Calculated properties

When a shorted capacitor of polar (Pca21) Hf0.5Zr0.5O2 (001) between Mo(110) electrodes (8 cation planes thick, ordered alloy, bcc Mo strained to fit the film, abrupt single-domain model, polarization counted from cubic fluorite, with Ta in place of the metal of the electrode's first plane at its top interface, polarized toward the top interface) is calculated with TASK on r²SCAN+rVV10 geometries (remark: not checked against measurements), the ΔΦ_Bn at the top interface vs. the unmodified interface is -0.33 eV.